Computed values

Formula	Symmetry	Method	Remark	Cell volume per atom [Å3/atom]
TaMo3Au2	Amm2, no. 38	EAM (force field)	doubtful: it relaxed to a cell whose proportions differ from the given one's by over 8%	16.8
Zn2Sn2Bi3As	C2, no. 5	r2SCAN	-	32.1
Pb4SnSe5	R-3m, no. 166	PET-OMAD-S (machine-learned potential)	-	28.0
In6AlN6Sb	R3m	MACE-MPA-0 (machine-learned potential)	-	18.3